| compound | space group | functional | electronic DOS in a window of about ±0.2 eV centered on the Fermi energy [states/eV per atom] |
|---|---|---|---|
| rhombohedral magnesium copper selenide Mg₃Cu₂Se₅ | R3̄m | PBEsol | 0.671 |